Computed values

formula & system & method & remark & net spin magnetization summed over all Hf sites [electrons] & net spin magnetization summed over all La sites [electrons] & net spin magnetization summed over all O sites [electrons] & net spin magnetization summed over all Ta sites [electrons] \\
\hline
ferroelectric orthorhombic HfO2 & lanthanum–tantalum defect pair (LaHf–TaHf), defect charge -1, electron spin 1/2, point symmetry ~C1 & r2SCAN on HSE06 geometries & the electron may be partly the host's own & 0.08 & 0.02 & 0.27 & 0.64 \\